{"formula": "wurtzite GaN", "sg": "P6₃mc, #186", "case": "Gaᵢ defect, total spin moment of 1 μB in the +2 charge state and 0 μB in the +1 charge state", "xc": "DFT-HSE06", "remark": "such energies were too low in their lab check", "vertical transition energy for radiative electron capture, initial charge state +2 [eV]": 0.25, "vertical optical ionization energy, electron to the conduction band, initial charge state +1 [eV]": 2.17, "classical (Franck-Condon) emission energy for radiative hole capture at charge +1 [eV]": 1.04, "vertical absorption energy for exciting a valence band electron to the defect at charge +2 [eV]": 2.96}
{"formula": "OH-terminated α-cristobalite SiO₂(101) with 4.9 single Si-OH groups per nm²", "case": "band of the skeletal bend at C bonded to three C and Hf (mixed with the C-C stretch of CH3 bonded to C; 4 modes per cell) at the reacting site after the step O-H* + Hf(MeCp)2Me(OMe) → O-Hf(MeCp)2(OMe)* + CH4, 1.6 nm² supercell", "xc": "DFT-PBEsol", "remark": "not checked against measurements; the product may have lower forms; rough, from few k-points", "infrared band strength per cell, summed over the two in-plane axes [km/mol]": 32}
{"formula": "Li2AgIn", "sg": "F-43m", "case": "r2SCAN structure", "xc": "DFT-r2SCAN", "ρ₀λ figure of merit in the constant-mean-free-path approximation [×10⁻¹⁶ Ω m²]": 9.78}
{"formula": "InGaZnO₄ (indium gallium zinc oxide)", "sg": "P2/m, #10", "case": "Li_Zn–N_O pair, Ga and Zn ordered in rows, charge +3, C1 symmetry, local vibrational mode: the highest of 3 found about its light atoms", "xc": "HSE06 at r²SCAN's lattice", "remark": "its lab check passed, but had no case like this; further local modes may be missing", "ν_harm [cm^-1]": 1211}
{"formula": "aqueous cleavage of the Si-O bond of SiF3-OSi(CH3)3 (a cluster model of a silylated oxide or low-k film) by water", "case": "neat H₂O, associative path, 3 added explicit H₂O", "xc": "PBE0-D3(BJ)/SMD//B3LYP-D4", "remark": "this method missed its lab check", "Gibbs free energy of the third intermediate (adduct) relative to the separated reactants at 25 °C [kJ/mol]": 28.9, "ΔG(isolated reactants → Si–O cleavage TS4) at 25 °C [kJ/mol]": 45.3, "G(product complex) − G(separated reactants) at 25 °C [kJ/mol]": 26.3}
{"formula": "dissociative electron ionisation of an isolated BF₂(NH₃) molecule into BF(NH₃)⁺, atomic fluorine and 2 outgoing electrons", "xc": "B2GP-PLYP-D3(BJ)//ωB97X-D3(BJ)", "remark": "not checked against measurements", "thermochemical onset at 0 K [eV]": 12.60}
{"formula": "isolated neutral H–Zn atom pair", "case": "lowest electronic state found, relative to the separated-atom limit", "xc": "scalar-relativistic PBE0", "remark": "not checked against measurements", "pair potential V(r) at r = 0.05 Å [eV]": 5920.5, "pair potential V(r) at r = 0.07 Å [eV]": 3725.3, "pair potential V(r) at r = 0.1 Å [eV]": 2193.6, "pair potential V(r) at r = 0.125 Å [eV]": 1540.0, "pair potential V(r) at r = 0.15 Å [eV]": 1132.4, "pair potential V(r) at r = 0.2 Å [eV]": 660.1}
{"formula": "bare Mo(110)", "case": "Cl atom (bonded to 3 Mo of the surface; one of 2 alike) of reacted SOCl2 (split into S (on Mo), O (on Mo) and 2 × Cl (on Mo)), coverage 0.89 per nm²", "xc": "r²SCAN on r²SCAN+rVV10 geometries", "remark": "other products may be lower", "Cl Bader charge (ground state) [e]": -0.64, "q_Bader(Cl) with the core hole (hole charge included) [e]": -0.12, "adsorbate's uptake of Bader electrons in response to core ionisation (overstates the charge transfer)": 0.50, "initial-state Cl 2p3/2 CLS range over like atoms (max − min) [eV]": 0.07}
{"formula": "hexagonal close-packed Re", "case": "cell and coordinates from the r²SCAN meta-GGA", "xc": "r²SCAN + SOC + Boltzmann transport with a constant mean free path", "remark": "the same calculation in r2SCAN missed its lab check; the lattice has imaginary phonons at 295 K in one or more functionals", "apparent carrier concentration from the magnitude of the mean Hall coefficient at 295 K [×10²² cm⁻³]": 4.17, "Hall mobility at 295 K normalized to a 1 nm mean free path [cm2/V·s]": 1.89}
{"formula": "Pt", "sg": "Fm3̄m, #225", "case": "freestanding nanowire (growth direction [100], diameter 0.63 nm), 8-atom repeat unit", "xc": "DFT-PBEsol", "bond deficit of the ideal cut normalised to the bulk bond count (r_cut = 3.32 Å) [%]": 44, "ratio of undercoordinated to total atoms Nuc/N_tot for the ideal bulk truncation [%]": 100}
{"formula": "gas-phase reaction ZnCl(NHMe) → ZnCl + NHMe", "xc": "a collision-limit estimate on CCSD(T)//PBE0-D3(BJ)", "remark": "not checked against measurements", "log10 of an upper bound on the high-pressure rate constant in s⁻¹ at 200 °C": -17.6, "log10 of an upper bound on the high-pressure rate constant in s⁻¹ at 300 °C": -11.4, "log10 of an upper bound on the high-pressure rate constant in s⁻¹ at 400 °C": -7.1}
{"formula": "amorphous In-Ga-Zn oxide (In:Ga:Zn = 1:3:2)", "case": "O atom (bonded to 1 Ga and 2 Zn; 3.14 Å from the defect) at interstitial H (charge -1; as H on metal; nearest metals Zn at 1.7 Å, In at 1.8 Å, Ga at 2.8 Å, In at 3.2 Å and Zn at 3.2 Å)", "xc": "DFT-r2SCAN", "remark": "such values missed their lab check; a learned potential made the glass; the structure isn't a minimum in HSE06; usually not the lowest form at this charge", "¹⁷O quadrupolar coupling constant C_Q [MHz]": 4.83, "electric field gradient asymmetry parameter": 0.73}
{"formula": "W(110) (clean surface)", "case": "reaction [C2H3O2]* + HfCp2Me2 → Me* + [C2H3O2]Hf(C5H5)2Me* (HfCp2Me2 = bis(cyclopentadienyl)dimethylhafnium) at a full inhibitor layer of acetic acid (bound by AcOH → C2H3O2* + ½ H2; 7.4 per nm²), 1.48 nm² surface unit cell, gas-phase pressure of 10 Pa", "xc": "transition-state theory on r²SCAN+rVV10", "remark": "not checked against measurements; from a constrained structure, not a true saddle; with estimated vibrations", "activation energy for reaction out of the adsorbed state from the Arrhenius equation at 250 °C [eV]": 6.92, "log10(A / s⁻¹) for the reaction from the adsorbed state at 250 °C": 10.0, "log10(k/s⁻¹) from the adsorbed state at 250 °C": -56.6, "log10 γ (γ = reaction probability per collision) at 250 °C": -70.7}
{"formula": "Ni(100) + 1.0 S/nm² (adsorbed on the bare surface)", "case": "reaction H2S(g) → S(surface) + H2(g), surface unit cell of 0.96 nm²", "xc": "RPBE//r²SCAN+rVV10", "remark": "r2SCAN+rVV10 missed its lab check", "integral reaction energy at this coverage, averaged from zero coverage [eV]": -2.28}
{"formula": "Si(001)-2×1 with adsorbed H on all spectator sites", "case": "band of the Ge-H stretch of GeH bonded to Ge and two Si (2 modes per cell) at the reacting site after the step Cl* + H* → HCl(g) (with one atom from each of two neighbouring top atoms that aren't dimerised (GeH-Cl and GeH-H); each site atom also has an outer H), 2.4 nm² supercell", "xc": "rev-vdW-DF2", "remark": "the product may have lower forms", "mean bond length ⟨r⟩ of the stretching bonds [Å]": 1.553}
{"formula": "gas-phase dissociation MoEt → Mo + C2H5", "xc": "PBE0-D3(BJ)//ωB97X-D3(BJ)", "remark": "not checked against measurements", "bond dissociation energy (BDE) at 0 K [eV]": 1.82}
{"formula": "amorphous indium-gallium oxide (1:1 In:Ga)", "case": "O atom (bonded to 2 In and 1 Ga; 3.39 Å from the defect) at an O vacancy holding two H (charge +2; as one H on metal and a hydroxyl; the missing O was bonded to 2 In and 1 Ga; nearest metals Ga at 1.9 Å, In at 2.3 Å, In at 2.3 Å, Ga at 3.6 Å and In at 3.7 Å)", "xc": "DFT-r2SCAN", "remark": "not checked against measurements; a learned potential made the glass; without the cell's charged background, about 0.2 eV higher per unit of positive charge; with the core hole its sign may differ", "initial-state O 1s binding energy relative to the average for oxygen in the defect-free film [eV]": -0.35, "initial-state ΔBE(O 1s) vs. the same atom without the defect [eV]": 0.28}
{"formula": "gaseous bis(1-dimethylamino-2-methyl-2-propoxo)nickel (Ni(dmamp)2)", "case": "C atom (bonded to 2 H, N and C; one of 2 alike), one molecule in free space", "xc": "RPBE ΔSCF on r²SCAN+rVV10 geometries", "remark": "its lab check passed, but lacked some of these elements", "C 1s binding energy (referenced to the vacuum level, calibrated to one measured line) [eV]": 290.65, "ΔBE(C 1s) vs. gas-phase CH₄ (reference C bonded to 4 H) [eV]": -0.19}
{"formula": "HfRhSi", "sg": "Pnma", "case": "r2SCAN structure, axes b < a < c", "xc": "PBEsol + Boltzmann transport with a constant mean free path", "remark": "the same calculation in r2SCAN missed its lab check", "apparent carrier concentration from the magnitude of the mean Hall coefficient at 295 K [×10²² cm⁻³]": 7.67, "Hall mobility at 295 K normalized to a 1 nm mean free path [cm2/V·s]": 0.497}
{"formula": "Ta", "sg": "Im3̄m, #229", "case": "Co_Ta defect", "xc": "RPBE on r²SCAN geometries", "remark": "not checked against measurements", "solution energy of Co relative to bulk Co [eV]": 0.01}
{"formula": "F/NH-terminated amorphous Si₃N₄ (4.3 F nm⁻², 4.3 NH nm⁻²)", "case": "reaction F* + BuSH → SBu* + HF (BuSH = butanethiol), 1.16 nm² surface unit cell, gas-phase pressure of 10 Pa", "xc": "transition-state theory on ωB97M-V//r²SCAN+rVV10", "remark": "not checked against measurements; its edge-sharing tetrahedra may be unusually reactive; one patch of a glass that a learned potential made; the slab has a lower form", "Arrhenius desorption energy E_des of the gaseous product, T = 250 °C [eV]": 0.31, "log10 of the desorption rate constant of the gaseous product in s⁻¹ at 250 °C": 12.0}
{"formula": "wurtzite CdS", "sg": "P6₃mc, #186", "case": "Ni_Cd defect", "xc": "r²SCAN+rVV10 with HSE06 band edges", "remark": "less sure for a partly filled d or f shell; this method missed its lab check", "charge-state transition level (+/0) referenced to the VBM [eV]": 0.46, "charge-state transition level (+/0) under the CBM [eV]": 1.77}
{"formula": "AlN(10-10), with one NH2 on each top Al and one H on each top N", "case": "band of the symmetric N-H stretch of weakly hydrogen-bonded NH2 bonded to Al (6 modes per cell) at the reacting site before the step N-H* + MoO2Cl2 → N-MoO2Cl* + HCl, 0.9 nm² cell", "xc": "DFT-PBEsol", "remark": "not checked against measurements; rough, from few k-points", "infrared band strength per cell, summed over the two in-plane axes [km/mol]": 1200}
{"formula": "monoclinic (P21/c) Hf0.5Zr0.5O2 with Ti on 6.25% of the cation sites", "case": "clamped to the polar phase's (111) plane at +1% biaxial strain, in its own lowest orientation, one quasi-random Hf15Zr15Ti2O64 cell", "xc": "DFT (LDA)", "remark": "not checked against measurements", "energy above the polar Pca2_1 film [meV per formula unit]": 17.0}
{"formula": "polar orthorhombic (Pca21) Hf0.5Zr0.5O2 with Y on 6.25% of the cation sites, Ge on 3.12% of the cation sites and compensating vacancies on 1.56% of the O sites", "case": "stress-free, one quasi-random Zr15Hf14Y2GeO63 cell, uniform polarization reversal through the tetragonal structure", "xc": "DFT-r2SCAN", "remark": "not checked against measurements", "polarization reversal barrier [meV per formula unit]": 42.1, "reaction energy of polarization switching, E_final − E_initial, without dopant rearrangement [meV per formula unit]": 25.3, "half of the polarisation reversal 2P_s along the c-axis [μC/cm2]": 43.6}
{"formula": "1T-SnS₂ (monolayer, free-standing), defect: F adatom", "xc": "r²SCAN+rVV10", "remark": "the same atoms are lower as another defect; not checked against measurements", "ΔHf(q = 0) vs F₂ gas [eV]": -0.76}
{"formula": "gaseous OsOF", "case": "name: fluorooxoosmium", "xc": "ωB97X-D3(BJ)", "Os-O internuclear distance [Å]": 1.640, "Os-F internuclear distance [Å]": 1.847, "bond angle ∠(F–Os–O) [deg]": 180}
{"formula": "bulk solid phase of ZnCl₂", "sg": "Pna21", "case": "etch reaction ZnCl2(s) + PMe3(g) → ZnCl2(PMe3)(g)", "xc": "ωB97M-V//r²SCAN+rVV10", "remark": "only r2SCAN+rVV10 has a lab check's verdict", "overall reaction energy per removed atom [eV]": 0.54}
{"formula": "O vacancy binding two H atoms in amorphous In-Ga-Zn-O (In:Ga:Zn = 5:1:3)", "xc": "HISS", "remark": "a learned potential made the glass; not checked against measurements", "std. dev. of the charge-state transition level ε(+2/0) over sites [eV]": 0.26, "transition energy E(+2/0), standard deviation over sites, after any downhill jump in each charge state [eV]": 0.16}
{"formula": "amorphous Al2O3 with 7.2 OH per nm²", "case": "reaction O-H* + Hf(NMe2)4 → O-Hf(NMe2)3* + HNMe2 (Hf(NMe2)4 = tetrakis(dimethylamido)hafnium) at a full inhibitor layer of ethanol (bound by EtOH + OH* → C2H5O* + H2O; 5.4 per nm²), 1.11 nm² cell, gas at 10 Pa", "xc": "transition-state theory on ωB97M-V//r²SCAN+rVV10", "remark": "not checked against measurements; a surface atom is drawn up, over an unknown barrier; from a constrained structure, not a true saddle; one patch of a glass that a learned potential made; the slab has a lower form; the top may be a constrained point on the way into the layer; with estimated vibrations", "log10(k/s⁻¹) from the adsorbed state at 250 °C": -2.2}
{"formula": "anatase TiO2 with 2 Zn for Ti and 4 Ta for Ti in 12 formula units", "case": "lowest arrangement found, stress-free, space group P-1, the ideal anatase cell's axes a ≤ b", "xc": "DFT (LDA)", "remark": "the same calculation in r2SCAN+rVV10 missed its lab check", "soft-mode frequency along the a axis [cm^-1]": 243, "soft-mode frequency (E ∥ b) [cm^-1]": 238, "wavenumber of the soft transverse optical phonon polarised along c [cm^-1]": 213, "fraction of the a-axis ionic permittivity due to the soft mode": 0.46, "soft-mode fraction of the ionic dielectric constant along b": 0.42, "relative contribution of the soft mode to the lattice dielectric constant along c": 0.12}
{"formula": "amorphous indium-gallium oxide (1:5 In:Ga)", "case": "O atom (bonded to 3 Ga; 2.55 Å from the defect) at interstitial H (charge -1; as a hydroxyl; nearest metals Ga at 2.3 Å, Ga at 2.4 Å, In at 2.6 Å, Ga at 2.8 Å and Ga at 3.0 Å)", "xc": "LAK on r²SCAN geometries", "remark": "such values missed their lab check; a learned potential made the glass; metals trap two of the electrons, and in HSE06 such forms are almost never as stable as charge +1", "¹⁷O quadrupolar coupling constant C_Q [MHz]": 4.74}